compound  space group  theory  remark  magnetization M [μB/atom]
ZnGeAsP  No. 9  r2SCAN+rVV10  -  0.00
Ba12FeRu3O28  P1  r²SCAN  -  0.14
ScGa35N36  No. 156  r2SCANh  -  0.00
tetragonal zirconium oxide  -  HSE06  -  0.00
La2NiPt  No. 38  r²SCAN  -  0.00
Sc3Al5O12  No. 230  HSE06  -  0.00
Ag4CdSi2S7  No. 9  HSE06  -  0.00
Hg3BeS4  No. 31  r2SCAN+rVV10  -  0.00
Rb2Fe2TiMo6O24  No. 2  r2SCAN+U  -  0.00
Cd16FeSi15N32  P1  r²SCAN  the magnetic order is undecided  0.06
Ti3Ni20B6  Fm-3m  r²SCAN  -  0.00
ZrCo2  Fd-3m  GGA-PBEsol  -  0.00
Bi2GeS4  R-3m  vdW-DF3-opt2  -  0.00
TaNi5  No. 65  r²SCAN  -  0.00
HfWO4  No. 65  r²SCAN  the magnetic order is undecided  0.33
NiIrSi2  No. 26  r²SCAN  -  0.00